{"formula": "wurtzite AlN", "sg": "P6₃mc, No. 186", "case": "Nᵢ-Y_Al pair, charge +2, spin 1/2, about C1 symmetry, nucleus: N with 1 N at 1.19 Å, 1 Al at 1.88 Å and 1 Y at 2.35 Å, part of the defect and with the most spin", "xc": "DFT-HSE06", "isotropic part of the nitrogen-14 hyperfine tensor [MHz]": 16.4, "axial part b of the ¹⁴N hyperfine interaction (A∥ = a_iso + 2b) [MHz]": 30.2, "e²Qq/h (¹⁴N) [MHz]": 4.76, "asymmetry of the EFG tensor": 0.05, "integrated spin magnetization in the atom's Voronoi volume [electrons]": 0.530, "PAW-sphere s spin population of the atom [electrons]": 0.012}